At the SCAN level, ZrNbP2 in R3m shows a calculated band gap of 0.00 eV.
At the PBEsol level, Ti2CrMn2Fe in C2/m (using the Zr2CrMn2Fe cell parameters) (remark: doubtful) shows a net moment of 0.47 μB/atom.